Computed values

Crystal, System, Functional, Remark, Adsorption energy (negative if bound) [eV]
SiH4 adsorbed on Si-terminated NbSi2(10-12) precovered with 7.8 CH3O per nm², 1.53 nm² cell, RPBE//rev-vdW-DF2, the same calculation in rev-vdW-DF2 missed its lab check on clean surfaces; the surface itself rearranges; an adsorbed state may be short-lived; it may split as it lands, 0.09